First-principles data

[r2SCAN meta-GGA] CaNaAuGeS4 [C2, No. 5], -3% biaxial strain parallel to (010): mh* (harmonic average over directions) = 0.850 m_0, E_strained − E_unstrained = 11.45 meV atom⁻¹, avg. in-plane stress (+ = tension) = -2.649 GPa
[r2SCAN+rVV10] CaSnO2 [Pmmn, No. 59]: onset of the high-absorption region (α ≥ 10/μm) = 0.920 eV, spectral reflectance at 589 nm = 8.999 %, n at 589 nm = 1.817, extinction coefficient k at 589 nm = 0.226, n at 193 nm = 1.774, extinction coefficient k at 193 nm = 1.303
[r2SCAN meta-GGA] SrMg4Ge3 [P4/mmm, No. 123]: volume = 22.5 Å3/atom
[r2SCAN+D3(BJ)] Nb2TiN3 [Immm, No. 71], +3% biaxial strain parallel to (100): volume = 10.6 Å3/atom
[DFT (PBEsol)] RhCu5 [P2/m, No. 10]: magnetic moment = 0.02 μB per atom
[DFT (PBEsol)] Ta3Ni2 [I4/mmm, No. 139]: volume = 14.8 Å3/atom
[SevenNet-l3i5 (machine-learned potential)] TaCo4Al3 [I4/mmm]: stiffness matrix element C44 = 93.12 GPa, Hill-averaged Poisson ratio = 0.353, polycrystalline longitudinal elastic wave velocity vl = 5.853 km s⁻¹, aggregate shear-wave velocity VS = 2.788 km s⁻¹, Debye temperature ΘD from the average sound velocity = 402.3 K
[PET-OMAD-S (machine-learned potential)] LiZrRhGe [F-43m] (remark: without LO-TO splitting): top zone-centre optical mode = 398 cm⁻¹
[AM05] UCo2Ni2In [Imm2, No. 44]: D(E) averaged from about 0.2 eV below to about 0.2 eV above EF = 0.853 states/eV per atom
[AM05] CePt [Pm-3m, No. 221] (remark: doubtful: the run may have ended in a false, metastable or unconverged electronic or spin state): magnetic moment = 0.00 μB per atom
[vdW-DF] LuHBrI [P3m1, No. 156] (remark: doubtful: it includes the strain energy of another functional's geometry): relative energy vs. the P-3m1 ordering with 10% heteroatomic pairs = -0.035 meV atom⁻¹
[DFT (PBEsol)] SrP3 [C2/m, No. 12], pressure: 2 GPa: volume = 20.4 Å3/atom